{"formula": "(110) PdPtFe3Mn surface", "sg": "Pmm2", "case": "6.4 Å film", "xc": "DFT (PBEsol)", "density of states within about 0.2 eV of the Fermi energy [states/eV per atom]": 1.098, "spin polarisation in the vicinity of the Fermi level [%]": -41.72, "largest local spin magnetic moment μ_spin [μ_B]": 3.654}
{"formula": "skippenite (Bi2Se2Te)", "xc": "r2SCAN+D3(BJ)", "a [angstrom]": 4.234, "lattice constant c [angstrom]": 29.97, "expt.": "a = 4.218, c = 29.24 Å (tetradymite type)"}
{"formula": "NbRh", "sg": "P21/m", "case": "(010) surface, 6.8 Å film", "xc": "DFT (LDA)", "remark": "doubtful: it includes the strain energy of another functional's geometry", "surface formation energy [J m⁻²]": 2.69}
{"formula": "(110) Ga5PtRh4 surface", "sg": "P4/mmm", "case": "6.2 Å film", "xc": "DFT (r2SCAN)", "density of states within about 0.2 eV of the Fermi energy [states/eV per atom]": 0.491}
{"formula": "V3Mo", "sg": "Fm-3m", "xc": "DFT (r2SCAN)", "density of states within about 0.4 eV of the Fermi energy [states/eV per atom]": 1.363}
{"formula": "Ga2Al2Se4TeS", "sg": "P1", "xc": "PBEsol+D3(BJ)", "remark": "doubtful: it includes the strain energy of another functional's geometry", "energy relative to the composition-weighted average of Ga4Se4TeS and Al4Se4TeS in their Pmm2 forms [meV/atom]": 2.371}
{"formula": "Sc3VRu4", "sg": "P4/mmm", "case": "(110) surface, 10.9 Å film", "xc": "DFT (r2SCAN)", "density of states within about 0.2 eV of the Fermi energy [states/eV per atom]": 0.571}
{"formula": "Nb4TaSr2O9", "sg": "P4/mmm", "case": "N_O (next to 2 Ta), 1 in 18", "xc": "hybrid DFT (HSE06)", "density of states within about 0.4 eV of the Fermi energy [states/eV per atom]": 0.104}
{"formula": "β-W-type InNb3", "case": "Sc_Nb, 1 in 24", "xc": "DFT (PBEsol)", "energy of substitution [eV]": -0.32}
{"formula": "(010) HgCdBeTe3 surface", "sg": "Cm", "case": "6.5 Å film", "xc": "hybrid DFT (HSE06)", "theoretical lowest direct bandgap [eV]": 2.173}
{"formula": "CoIr", "sg": "R-3m", "xc": "PET-OMat-S (machine-learned potential)", "volume per atom [Å^3/atom]": 13.0}
{"formula": "Ga2V3HfN2", "sg": "P3m1", "xc": "LAK", "density of states within about 0.4 eV of the Fermi energy [states/eV per atom]": 0.633}
{"formula": "Y2LuNi3In3", "sg": "Amm2", "xc": "MACE-MPA-0 (machine-learned potential)", "K0 [GPa]": 82}
{"formula": "(11-20) wurtzite cadmium(II) oxide surface", "case": "14.5 Å film", "xc": "DFT (LDA)", "theoretical lowest direct bandgap [eV]": 0.320, "expt.": "CdO (Fm-3m): smallest direct gap = 2.22 eV (polycrystal, optical, degenerate n-type, annealed at 800 C, Burstein shifted, photocurrent spectroscopy)"}
{"formula": "GaSnTe", "sg": "R-3m", "xc": "vdW-DF3-opt1", "theoretical Eg [eV]": 0.00}
{"formula": "MgZn5SSe5", "sg": "Pm", "case": "neutral Zn vacancy (site 1 of 5), 24-atom cell", "xc": "DFT (r2SCAN)", "remark": "doubtful: the moment doesn't fit the electron count, so bands are partly filled on this k-mesh", "net magnetic moment of the simulation cell (spin only) [μ_B]": 0.804, "largest local spin magnetic moment μ_spin [μ_B]": 0.124}